First-principles data

crystal	case	method	remark	isotropic ⁷⁵As hyperfine coupling a [MHz]	axial ⁷⁵As hyperfine coupling b (A∥ = a + 2b) [MHz]
GaAs	vacant Ga site (VGa), charge -1, spin 1, about C3v symmetry, nucleus: As with 3 Ga at 2.44 to 2.46 Å, with the most spin, mean of 3 alike	DFT-HSE06	probably depends on the cell's size; the isotropic part lacks core polarization; in a test radical the isotropic part was over 25% off the all-electron value	204	60.3